Simulation summary

Crystal  Method  Remark  Result
gas-phase reaction BBr(OCH3)2 + CH3OH → B(OCH3)3 + HBr  ωB97M-V//ωB97X-D3(BJ)  this method missed its lab check on activation energies  singlet TS enthalpy relative to isolated reactants (T = 298 K) 0.5 kJ mol⁻¹
homogeneous gas reaction Al(C2H5)3 + F → Al(CH3CH)(C2H5)2 + HF (abstraction by F)  ωB97M-V//ωB97X-D3(BJ)  this method missed its lab check on activation energies; the saddle lies below the separated products  activation enthalpy at 298 K relative to the separated reactants on the doublet surface -200.3 kJ mol⁻¹
the gas-phase protolysis TiBr4 + CH3SH → Ti(CH3S)Br3 + HBr  r2SCAN-D4//ωB97X-D3(BJ)  the same calculation in ωB97M-V missed its lab check on activation energies  singlet TS enthalpy relative to isolated reactants (T = 298 K) 60.4 kJ mol⁻¹
the gas-phase ligand exchange MoCp2Cl2 + Si2H6 → MoHCp2Cl + SiH3SiH2Cl  r2SCAN-D4//ωB97X-D3(BJ)  not checked against measurements  singlet TS enthalpy relative to isolated reactants (T = 298 K) 128.0 kJ mol⁻¹